{"compound": "amorphous Zr2Al2O7 network", "system": "one Ne atom, at the minimum-energy site of one simulation cell, centre 2.55 Å from the closest atom of the guest-free glass, closest contact Ne···O = 2.61 Å", "method": "r²SCAN on r²SCAN+rVV10 geometries", "remark": "not checked against measurements; a learned potential made the glass", "E(host + dissolved gas) − E(host) − E(free gas) [eV]": 0.40}